[DFT (r2SCAN)] SrFeRhSi2 (I-4m2) (remark: metallic, and in good metals electrons carry most of the heat): bulk over shear modulus = 1.26, longitudinal sound speed = 5.33 km/s, transverse sound speed = 3.31 km/s, mean sound speed = 3.65 km/s, Debye temperature = 417 K, minimum lattice thermal conductivity = 0.98 W/(m K)
[DFT (r2SCAN)] Bi3PdO7 (C2221, #20): mean Bader charge (Bi) = 2.05 e, mean Bader charge (Pd) = 1.52 e, mean Bader charge (O) = -1.10 e